Calculations on the gas-phase dissociation MoO2(acac)2⁻ → MoO2(acac) + acac⁻ (acac: acetylacetonato) with ωB97M-V//ωB97X-D3(BJ) (remark: not checked against measurements) yield a dissociation energy at 0 K of 1.70 eV.